PBEsol ΔSCF on r²SCAN+rVV10 geometries predicts that a surface Ni atom (bonded to 5 Si, and to Si of the adsorbate; level with the adsorbate-free surface's top heavy atom) beside reacted Si2H6 (split into H4Si2 (on Ni) and 2 × H (on Si)) on clean NiSi(010) (Pnma setting, b the shortest axis) (coverage 0.89 per nm²) (remark: its lab check passed, but had no case like this; the thin slab distorts; the surface is metastable, as it has a lower form; other products may be lower) has a core-level Ni 2p3/2 binding-energy shift (relative to the substrate's own line) of -0.40 eV.